Calculated properties

Within r2SCAN+rVV10, orthorhombic LaScS3 (Pnma) is found to have a formation energy of -2.42 eV per atom.
Within DFT-r2SCAN, rhombohedral Ca2ScNbO6 (R3) is found to have a formation energy of -3.41 eV per atom.
Within r2SCAN+rVV10, orthorhombic Zr2Ga3Te (Cmcm) is found to have a formation energy of -0.64 eV per atom.
Within r2SCAN+rVV10, YIn3Te4 (Pm-3m) is found to have a formation energy of -0.71 eV per atom.
Within r2SCAN+rVV10, Sc3Te4Cl (C2/m) is found to have a formation energy of -1.56 eV per atom.
Within DFT-r2SCAN, cubic antiperovskite Mg3AsN is found to have a formation energy of -0.89 eV per atom.
α-MoB2 (P6/mmm) was studied in DFT-r2SCAN, where its formation energy equals -0.28 eV per atom. Experiment gives MoB2 (P6/mmm) a formation enthalpy of -96.2 kJ/mol (hexagonal, 298 K).
Within DFT-r2SCAN, CdAlCl4 (P-1) is found to have a formation energy of -1.55 eV per atom.